Relaxed structures from a DFT study of these cases:
- rutile TiO2 with 2 Ga for Ti and 1 O vacancy in 8 formula units; lowest arrangement found, stress-free
- anatase TiO2 with 2 Ga for Ti and 1 O vacancy in 8 formula units; lowest arrangement found, stress-free
- α-PbO2-type TiO2 with 2 Ga for Ti and 1 O vacancy in 8 formula units; lowest arrangement found, stress-free
- brookite TiO2 with 2 Ga for Ti and 1 O vacancy in 8 formula units; lowest arrangement found, stress-free

They can include metastable forms, forms that only their symmetry keeps from distorting, and reference structures, such as a clean host or a free molecule. Many lattices were held, and may come from another functional. Learned potentials proposed many of the starting structures, and made any amorphous part.

A crystal, started in the rutile structure (2 Ga, 15 O and 6 Ti atoms), relaxed in PBEsol with the lattice free:
23
Lattice="4.6733 4.6698 0.0155 4.5185 -4.5152 0.0018 -4.6072 -0.0861 -5.9455" pbc="T T T"
Ti 2.335 2.315 -4.662
O 0.925 -0.885 -4.512
O -0.848 0.89 -4.511
O 3.764 0.958 -4.533
O 1.003 3.718 -4.536
Ga 2.428 -2.116 -4.347
O 3.346 3.301 -3.09
O 1.412 -3.145 -3.02
Ti 0.11 0.166 -3.018
Ti 4.729 0.205 -3.045
O 1.505 1.466 -3.033
O 3.293 -1.27 -2.912
Ti 2.543 2.483 -1.779
Ti 2.334 -2.157 -1.587
O 3.701 -3.631 -1.519
O 0.927 -0.86 -1.517
O 5.54 -0.817 -1.526
O 3.75 0.977 -1.535
O 3.234 -1.329 -0.064
O 6.074 1.508 -0.062
O 3.124 3.078 -0.071
Ti 4.663 0.038 -0.04
Ga 4.457 4.41 -0.042
